Simulation summary

Rb2SbBr6 (Fm-3m); r2SCAN+rVV10; L* (CIELAB colour): 40; colour parameter a*: 7; b* coordinate in CIELAB colour space: -7; C* value in CIELAB color space: 10